DFT results

Within DFT-HSE06, a Co_Ti center in tetragonal SrTiO3 [I4/mcm, No. 140] (charge +1, spin 1, about C1 symmetry, nucleus: Sr with 12 O at 2.66 to 2.87 Å, 3.33 Å from the atom with the most spin, mean of 3 alike) (remark: a lower, rearranged state exists; some of the distortion may be the host's own; the isotropic part lacks core polarization) is found to have a principal ⁸⁷Sr hyperfine value (smallest in size) of -0.65 MHz, a principal ⁸⁷Sr hyperfine value (middle in size) of -0.68 MHz and a principal ⁸⁷Sr hyperfine value (largest in size) of -1.41 MHz.
Within DFT-HSE06, a Sr_Ga center in monoclinic Ga2O3 (charge 0, spin 1/2, on the Ga site with 6 O at a mean 2.00 Å, about C1 symmetry, nucleus: Sr with 7 O at 2.25 to 2.95 Å, part of the defect, 2.39 Å from the atom with the most spin) (remark: a lower, rearranged state exists; the isotropic part lacks core polarization) is found to have a principal ⁸⁷Sr hyperfine value (smallest in size) of -0.05 MHz, a principal ⁸⁷Sr hyperfine value (middle in size) of -0.16 MHz and a principal ⁸⁷Sr hyperfine value (largest in size) of -14.6 MHz.